Calculated properties

formula	symmetry	system	theory	remark	isotropic ⁹¹Zr hyperfine coupling a [MHz]
monoclinic ZrO2	P21/c	Y on Zr's site next to interstitial H, charge +1, spin 1/2, about C1 symmetry, nucleus: Zr with 7 O at 2.08 to 2.19 Å, 2.08 Å from the atom with the most spin	hybrid DFT (HSE06)	a lower, rearranged state exists; the isotropic part is numerically unsure by about 3 MHz; the isotropic part lacks core polarization	12.6